Q: What does LDA give for monoclinic Ta2ZnBrCl5 (Cm)?
A: The calculated band gap Eg is 0.00 eV.